Computed values

| Crystal | Space group | Method | Remark | Bulk modulus [GPa] |
|---|---|---|---|---|
| NiAuCu₂ | R3m | EAM (force field) | - | 128 |
| Mg₂ZnCu₃ | R-3m | GGA-PBEsol | - | 99 |
| CaNbNO2 | P4mm | MACE-MPA-0 (machine-learned potential) | - | 101 |
| HgZnSeS | Cc | GGA-PBEsol | - | 63 |
| ordered KTe₀.₅Se₁.₅ | Cc | GGA-PBEsol | - | 14 |
| Mg₃Pt₂AuGa₃ | P-62m | PET-MAD-S 1.6 (machine-learned potential) | doubtful: it relaxed to a cell whose proportions differ from the given one's by over 8% | 90 |
| YCuIn₅ | P4/mmm | GGA-PBEsol | - | 66 |
| LiTaIrIn | F-43m | GGA-PBEsol | - | 179 |
| Be2Hg2SeS3 | Pm | GGA-PBEsol | - | 72 |
| BaCaCu | P4/nmm | GGA-PBEsol | - | 21 |
| TiMnRhSn | F-43m | HISS | - | 208 |
| MnReGa2Si2 | Imma | PET-OMat-S (machine-learned potential) | - | 168 |
| TaV3N4 | Cmm2 | GGA-PBEsol | - | 355 |
| W2SeSTe2 | P1 | PET-OMAD-S+D3(BJ) (machine-learned potential) | - | 68 |
| Ba₃Li₂Zn | P4/mmm | PET-OMAD-S (machine-learned potential) | - | 13 |
| Sc₆Zn₂Al₃In | I4mm | PET-MAD-S 1.6 (machine-learned potential) | - | 73 |
| RbNaZn2P2 | P-3m1 | PET-OMat-S (machine-learned potential) | - | 39 |
| Sc₂AuIn | P4/mmm | BLYP | - | 72 |
| ordered Ba₂.₅Sr₀.₅Zn | I4/mmm | PET-MAD-S 1.6 (machine-learned potential) | - | 13 |
| Ag₂B | P6₃/mmc | PET-OMat-S (machine-learned potential) | - | 98 |
| VWCuPt | Pmmm | PET-OMat-S (machine-learned potential) | - | 220 |
| Hf3VC4 | Pmmm | PET-OMat-S (machine-learned potential) | - | 240 |
| Ge6S5Se | C2/m | GGA-PBEsol | - | 71 |
| Co₇Ge | Fm-3m | HSE | - | 156 |